{"compound": "Ag3NO3Se", "space_group": "R3c", "method": "MACE-MPA-0 (machine-learned potential)", "volume per atom [Å3/atom]": 15.8}
{"compound": "Au2MnF6", "space_group": "#12", "method": "PET-OMat-S (machine-learned potential)", "volume per atom [Å3/atom]": 16.3}
{"compound": "SrMoPO2", "space_group": "#123", "system": "at 8 GPa", "method": "MS-B86bl", "volume per atom [Å3/atom]": 15.1}
{"compound": "LaPtBiO", "space_group": "P4/nmm", "method": "r2SCAN meta-GGA", "volume per atom [Å3/atom]": 21.3}
{"compound": "Sb3Al2N3P2", "space_group": "#8", "method": "r2SCAN meta-GGA", "volume per atom [Å3/atom]": 19.8}
{"compound": "KHg4Bi3", "space_group": "#123", "method": "r2SCAN meta-GGA", "volume per atom [Å3/atom]": 32.5}
{"compound": "Pb2Si7C", "space_group": "R3m", "method": "PET-OMat-S (machine-learned potential)", "volume per atom [Å3/atom]": 21.9}
{"compound": "K4Li2AlGaP4", "space_group": "#23", "method": "r2SCAN meta-GGA", "volume per atom [Å3/atom]": 23.0}
{"compound": "BaSrLa2N2O2", "space_group": "R3m", "system": "R3m order with 40% unlike pairs", "method": "GGA-PBEsol", "volume per atom [Å3/atom]": 18.5}
{"compound": "PtPdSb4", "space_group": "#227", "method": "PET-MAD-S 1.6 (machine-learned potential)", "volume per atom [Å3/atom]": 24.2}
{"compound": "Zr2TiPtSe8", "space_group": "P2/m", "system": "at 4 GPa", "method": "rev-vdW-DF2", "volume per atom [Å3/atom]": 21.3}
{"compound": "Rh3ReAs4", "space_group": "Pm", "system": "+1% biaxial strain in the (001) plane", "method": "GGA-PBEsol", "volume per atom [Å3/atom]": 15.5}